Calculated properties

- amorphous In-Ga-Zn oxide (In:Ga:Zn = 4:2:3), O atom (bonded to 3 In and 1 Ga at 2.01 to 2.36 Å), defect-free, quenched sample 4: HSE06 on r2SCAN geometries (remark: such values missed their lab check; a learned potential made the glass) ¹⁷O QCC (C_Q) 3.24 MHz
- amorphous In-Ga-O with In:Ga = 3:1, O atom (bonded to 1 In and 2 Ga at 1.81 to 2.19 Å), defect-free, melt-quenched sample 2: DFT-r2SCAN (remark: such values missed their lab check; a learned potential made the glass) ¹⁷O QCC (C_Q) 5.43 MHz, EFG tensor asymmetry 0.17
- amorphous phase of InGaZnO4 (3 K/ps quench), O atom (bonded to 1 In and 2 Ga at 1.86 to 2.27 Å), defect-free, melt-quenched sample 1: DFT-r2SCAN (remark: such values missed their lab check; a learned potential made the glass) ¹⁷O QCC (C_Q) 5.88 MHz, EFG tensor asymmetry 0.23
- amorphous InGaZnO_x (In/Ga/Zn molar ratio 3/1/1), O atom (bonded to 1 In, 1 Ga and 2 Zn at 1.91 to 2.47 Å), defect-free, melt-quenched sample 1: r2SCAN with semicore states (remark: such values missed their lab check; a learned potential made the glass) ¹⁷O QCC (C_Q) -3.46 MHz
- amorphous InGaZnO_x (In/Ga/Zn molar ratio 2/2/1), O atom (bonded to 1 In, 1 Ga and 1 Zn; to 2 Ga and 1 Zn without the defect; 2.74 Å from the defect) at interstitial H (charge -1; as H on metal; nearest metals Ga at 1.6 Å, Ga at 2.4 Å, Zn at 2.5 Å, Zn at 3.0 Å and In at 3.5 Å): DFT-r2SCAN (remark: such values missed their lab check; a learned potential made the glass; usually not the lowest form at this charge; includes a lasting rearrangement of the glass) ¹⁷O QCC (C_Q) -4.99 MHz, EFG tensor asymmetry 0.72
- amorphous InGaZnO_x (In/Ga/Zn molar ratio 2/1/1), O atom (bonded to 1 In, 1 Ga and 1 Zn; 3.45 Å from the defect) at interstitial H (charge -1; as H on metal; nearest metals Ga at 1.9 Å, In at 2.0 Å, Zn at 2.5 Å, In at 3.0 Å and In at 3.1 Å): LAK on r2SCAN geometries (remark: such values missed their lab check; a learned potential made the glass; usually not the lowest form at this charge) ¹⁷O QCC (C_Q) 3.86 MHz
- amorphous In-Zn oxide (In:Zn = 2:1), O atom (bonded to 4 In; 3.95 Å from the defect) at interstitial H (charge +1; as a hydroxyl; nearest metals Zn at 2.3 Å, In at 2.6 Å, In at 2.7 Å, In at 2.8 Å and In at 2.8 Å): LAK on r2SCAN geometries (remark: such values missed their lab check; a learned potential made the glass) ¹⁷O QCC (C_Q) 2.63 MHz
- amorphous InGaZnO_x (In/Ga/Zn molar ratio 1/3/2), O atom (of a hydroxyl; neighbours Zn at 1.96 Å (which has 4 O), In at 2.11 Å (6 O); H at 0.985 Å; 0.98 Å from the defect) at an O vacancy holding two H (charge +2; as one H on metal and a hydroxyl; the missing O was bonded to 2 Ga and 1 Zn; nearest metals Ga at 1.7 Å, Zn at 1.9 Å, Ga at 2.5 Å, Ga at 3.1 Å and In at 3.5 Å): HSE06 on r2SCAN geometries (remark: such values missed their lab check; a learned potential made the glass) ¹⁷O QCC (C_Q) -6.01 MHz, EFG tensor asymmetry 0.79
- amorphous In-Ga-O with In:Ga = 2:1, O atom (bonded to 4 In; to 3 In without the defect; 2.77 Å from the defect) at interstitial H (charge -1; as H on metal; nearest metals In at 1.9 Å, Ga at 2.4 Å, In at 2.6 Å, Ga at 2.9 Å and In at 3.0 Å): LAK on r2SCAN geometries (remark: such values missed their lab check; a learned potential made the glass; usually not the lowest form at this charge; the sign means little, as η is near 1) ¹⁷O QCC (C_Q) -2.66 MHz
- amorphous InGaZnO_x (In/Ga/Zn molar ratio 2/1/2), O atom (bonded to 1 In and 2 Ga; 3.10 Å from the defect) at interstitial H (charge -1; as H on metal; nearest metals Ga at 1.7 Å, In at 1.9 Å, In at 3.0 Å, Ga at 3.0 Å and In at 3.2 Å): LAK on r2SCAN geometries (remark: such values missed their lab check; a learned potential made the glass; usually not the lowest form at this charge) ¹⁷O QCC (C_Q) 4.64 MHz
- amorphous In2O3, O atom (bonded to 4 In; 2.38 Å from the defect) at an O vacancy holding two H (charge 0; as two H on metals; the missing O was bonded to 4 In; nearest metals In at 2.0 Å, In at 2.2 Å, In at 2.3 Å, In at 2.6 Å and In at 3.7 Å): HSE06 on r2SCAN geometries (remark: such values missed their lab check; a learned potential made the glass) ¹⁷O QCC (C_Q) -3.06 MHz
- amorphous Ga-Zn-O with Ga:Zn = 1:5, O atom (bonded to 4 Zn at 1.93 to 2.05 Å) (the higher in coupling of 2 such), defect-free, melt-quenched sample 2: HSE06 on r2SCAN geometries (remark: such values missed their lab check; a learned potential made the glass) ¹⁷O QCC (C_Q) 1.61 MHz